[TASK on r2SCAN+rVV10 geometries] (001)-oriented polar orthorhombic Hf0.5Zr0.5O2 film (space group Pca2_1) between two short-circuited RuAl(110) electrodes, 8 cation planes thick, ordered alloy, CsCl-type RuAl strained to fit the film, abrupt single-domain model, polarization counted from cubic fluorite, with 1/2 O added for each outermost cation at its top interface, at the bottom electrode (remark: the same calculation in r2SCAN+rVV10 missed its lab check; includes any change in the interface's bonding): ferroelectric modulation of the electron barrier height (polarisation away from minus towards the electrode) = -0.10 eV